Simulation summary

Within SOGGA, Ba2 Fe1 Se1 (P21/m, no. 11) is found to have a magnetic moment of 0.57 Bohr magnetons per atom.

The (0 0 1) facet of Co8 Mo1 (I4/mmm, no. 139) (slab thickness = 7.0 Å) was studied in rev-vdW-DF2 (remark: doubtful), where its magnetic moment equals 1.07 Bohr magnetons per atom.

Within r²SCAN, Ba2 O4 V1 (Fmmm, no. 69) is found to have a magnetic moment of 0.14 Bohr magnetons per atom.

Within HSE12s, the (1 1 0) facet of Fe3 Ni8 (C2/m, no. 12) (slab thickness = 9.5 Å) (remark: doubtful: the run may have ended in a false, metastable or unconverged electronic or spin state) is found to have a magnetic moment of 1.63 Bohr magnetons per atom.

The (11-20) facet of F6 Mn1 Sr1 (R-3m, no. 166) (slab thickness = 3.6 Å) was studied in r²SCAN+rVV10, where its magnetic moment equals 0.38 Bohr magnetons per atom.

Within r²SCAN+rVV10, the (11-20) surface of Co3Cu4 (R3m) (3.7 Å film) is found to have a magnetic moment of 0.83 Bohr magnetons per atom.

Within HSE, Co2 Fe1 Ni6 (P-1, no. 2) is found to have a magnetic moment of 1.28 Bohr magnetons per atom.

The (1 1 0) facet of Fe3 Mn1 Ni2 (P4mm, no. 99) (slab thickness = 8.0 Å) was studied in HSE12s, where its magnetic moment equals 2.63 Bohr magnetons per atom.

Within GGA-PBEsol, RuRhCrFeP4 (Pm) is found to have a magnetic moment of 0.10 Bohr magnetons per atom.

Within GGA-PBEsol, the (1 1 0) facet of Al1 Mn1 Ru1 Ti1 (F-43m, no. 216) (slab thickness = 6.3 Å) is found to have a magnetic moment of 0.59 Bohr magnetons per atom.

The (1 0 0) facet of β-RbCrCl3 (slab thickness = 12.0 Å) was studied in r²SCAN+rVV10 (remark: not the ground state), where its magnetic moment equals 0.80 Bohr magnetons per atom.

Within vdW-DF2, the (11-20) facet of Co3 Rh1 Ru3 (R3m, no. 160) (slab thickness = 6.5 Å) is found to have a magnetic moment of 0.66 Bohr magnetons per atom.